Calculated properties

DFT-r2SCAN gives Zn₅S₂Te₃ (I4̄m2, #119) an electron band mass of 0.14 m_e. PET-OMat-S (machine-learned potential) gives Au substituting for Nb in NbCo2 (Fd-3m) (1 in 8) an energy of substitution of 0.37 eV.